crystal & symmetry & functional & average first-shell bond length around the Sc site [angstrom] \\
\hline
Sc2STe2 & Cm & r²SCAN+D3(BJ) & 2.744 \\
monoclinic Sc$_{4}$S$_{4}$TeSe & C2/m & HSE06+D3 & 2.568 \\